First-principles data

Formula  System  Method  Remark  Initial-state O 1s core-level shift (CLS) from the mean O binding energy in the defect-free film [eV]  Initial-state chemical shift of the O 1s XPS binding energy from the same atom's defect-free value [eV]
amorphous InGaZnO4 with a low mass density of 5.24 g cm⁻³  O atom (bonded to 2 In and 2 Zn; to 2 In and 1 Zn without the defect; 3.39 Å from the defect) at interstitial H (charge -1; as a hydroxyl; nearest metals In at 2.6 Å, In at 2.6 Å, Ga at 2.7 Å, Ga at 2.8 Å and In at 2.8 Å)  r2SCAN meta-GGA  not checked against measurements; a learned potential made the glass; metals trap two of the electrons, and in HSE06 such forms are almost never as stable as charge +1; without the cell's charged background, about 0.2 eV higher per unit of positive charge; with the core hole its sign may differ  -0.17  -0.07